DFT results

* an O vacancy holding one H in amorphous In-Zn oxide (In:Zn = 1:2), charge +1, with H bonded to Zn at 1.83 Å, In at 1.95 Å, In at 2.16 Å, and 2.72 Å from the nearest O: r2SCAN (remark: a learned potential made the glass; this method's wavenumbers just missed their lab check) highest harmonic wavenumber of H 1279 cm^-1, Bader charge of the hydrogen atom -0.49 e